formula, space group, theory, result
Cs₃PO₄, "Pnma, no. 62", DFT (r2SCAN), rms vibrational amplitude of O in the a direction at 298 K 0.146 Å; rms vibrational amplitude of O in the b direction at 298 K 0.159 Å; rms displacement of O along c at 298 K 0.166 Å
LaSbO₄, "C2/c, no. 15", DFT (r2SCAN), rms vibrational amplitude of O in the a direction at 298 K 0.079 Å; rms vibrational amplitude of O in the b direction at 298 K 0.081 Å; rms displacement of O along c at 298 K 0.080 Å
Sr3UZr2N6, C2/m, DFT (r2SCAN), rms vibrational amplitude of Zr in the a direction at 298 K 0.062 Å; rms vibrational amplitude of Zr in the b direction at 298 K 0.061 Å; rms displacement of Zr along c at 298 K 0.065 Å; rms vibrational amplitude of N in the a direction at 298 K 0.075 Å; rms vibrational amplitude of N in the b direction at 298 K 0.075 Å; rms displacement of N along c at 298 K 0.071 Å
Mg₃MoN₄, "Pmn2₁, no. 31", DFT (r2SCAN), rms vibrational amplitude of Mg in the a direction at 298 K 0.074 Å; rms vibrational amplitude of Mg in the b direction at 298 K 0.074 Å; rms displacement of Mg along c at 298 K 0.084 Å; rms vibrational amplitude of Mo in the a direction at 298 K 0.055 Å; rms vibrational amplitude of Mo in the b direction at 298 K 0.055 Å; rms displacement of Mo along c at 298 K 0.062 Å
hexagonal perovskite Ba₅Nb₄O₁₅, -, DFT (r2SCAN), rms displacement of Ba along c at 298 K 0.083 Å; rms displacement of Ba perpendicular to c at 298 K 0.083 Å; rms displacement of Nb along c at 298 K 0.059 Å; rms displacement of Nb perpendicular to c at 298 K 0.064 Å; rms displacement of O along c at 298 K 0.089 Å; rms displacement of O perpendicular to c at 298 K 0.093 Å
PN₂H, "P2₁2₁2₁, no. 19", DFT (r2SCAN), rms vibrational amplitude of H in the a direction at 298 K 0.113 Å; rms vibrational amplitude of H in the b direction at 298 K 0.179 Å; rms displacement of H along c at 298 K 0.185 Å
Ca₂MnGeO₆, "P2₁/c, no. 14", r2SCAN+U, rms vibrational amplitude of Ge in the a direction at 298 K 0.053 Å; rms vibrational amplitude of Ge in the b direction at 298 K 0.052 Å; rms displacement of Ge along c at 298 K 0.053 Å; rms vibrational amplitude of O in the a direction at 298 K 0.072 Å; rms vibrational amplitude of O in the b direction at 298 K 0.076 Å; rms displacement of O along c at 298 K 0.074 Å
Ho(TeO₃)Cl, "Pnma, no. 62", DFT (r2SCAN), rms vibrational amplitude of Cl in the a direction at 298 K 0.134 Å; rms vibrational amplitude of Cl in the b direction at 298 K 0.188 Å; rms displacement of Cl along c at 298 K 0.121 Å; rms vibrational amplitude of O in the a direction at 298 K 0.135 Å; rms vibrational amplitude of O in the b direction at 298 K 0.111 Å; rms displacement of O along c at 298 K 0.126 Å
Nd₂WO₆, "P2₁2₁2₁, no. 19", DFT (r2SCAN), rms vibrational amplitude of O in the a direction at 298 K 0.091 Å; rms vibrational amplitude of O in the b direction at 298 K 0.091 Å; rms displacement of O along c at 298 K 0.086 Å
LaAu, "Cmcm, no. 63", DFT (r2SCAN), rms vibrational amplitude of La in the a direction at 298 K 0.104 Å; rms vibrational amplitude of La in the b direction at 298 K 0.103 Å; rms displacement of La along c at 298 K 0.103 Å; rms vibrational amplitude of Au in the a direction at 298 K 0.116 Å; rms vibrational amplitude of Au in the b direction at 298 K 0.114 Å; rms displacement of Au along c at 298 K 0.102 Å
Na3Gd(BO3)2, P21/c, DFT (r2SCAN), rms vibrational amplitude of Na in the a direction at 298 K 0.139 Å; rms vibrational amplitude of Na in the b direction at 298 K 0.123 Å; rms displacement of Na along c at 298 K 0.111 Å; rms vibrational amplitude of Gd in the a direction at 298 K 0.069 Å; rms vibrational amplitude of Gd in the b direction at 298 K 0.075 Å; rms displacement of Gd along c at 298 K 0.073 Å
Li₆ZnO₄, "P4₂/nmc, no. 137", DFT (r2SCAN), rms displacement of Li along c at 298 K 0.097 Å; rms displacement of Li perpendicular to c at 298 K 0.101 Å; rms displacement of Zn along c at 298 K 0.085 Å; rms displacement of Zn perpendicular to c at 298 K 0.071 Å; rms displacement of O along c at 298 K 0.076 Å; rms displacement of O perpendicular to c at 298 K 0.078 Å
V₂MoF₈, "C2/m, no. 12", r2SCAN+U, rms vibrational amplitude of F in the a direction at 298 K 0.115 Å; rms vibrational amplitude of F in the b direction at 298 K 0.112 Å; rms displacement of F along c at 298 K 0.114 Å
BiNi₂BP₂O₁₀, "P2₁/m, no. 11", r2SCAN+U, rms vibrational amplitude of O in the a direction at 298 K 0.079 Å; rms vibrational amplitude of O in the b direction at 298 K 0.084 Å; rms displacement of O along c at 298 K 0.082 Å
Pt₂NiGe, "Fmmm, no. 69", DFT (r2SCAN), rms vibrational amplitude of Pt in the a direction at 298 K 0.083 Å; rms vibrational amplitude of Pt in the b direction at 298 K 0.075 Å; rms displacement of Pt along c at 298 K 0.074 Å; rms vibrational amplitude of Ni in the a direction at 298 K 0.076 Å; rms vibrational amplitude of Ni in the b direction at 298 K 0.088 Å; rms displacement of Ni along c at 298 K 0.091 Å
TlAuCl4, C2/c, r2SCAN+rVV10, rms vibrational amplitude of Tl in the a direction at 298 K 0.213 Å; rms vibrational amplitude of Tl in the b direction at 298 K 0.178 Å; rms displacement of Tl along c at 298 K 0.183 Å; rms vibrational amplitude of Au in the a direction at 298 K 0.174 Å; rms vibrational amplitude of Au in the b direction at 298 K 0.133 Å; rms displacement of Au along c at 298 K 0.128 Å